{"formula": "K2NaAlF6", "sg": "Fm-3m", "case": "ε_biax = +2% in the (111) plane", "xc": "PBE+D3(BJ)", "electron effective mass m* [m_e]": 0.54}
{"formula": "LuVO4", "sg": "P21", "case": "at the lattice parameters of LuNbO4", "xc": "DFT (PBE)", "electron effective mass m* [m_e]": 2.34}
{"formula": "AgBiO2", "sg": "R-3m", "xc": "DFT (PBE)", "electron effective mass m* [m_e]": 0.44}